Computed values

r²SCAN gives Li2SiS3 (Cmc21) a depth of the self-trapped hole's level of 1.12 eV and a hole self-trapping energy of 0.27 eV.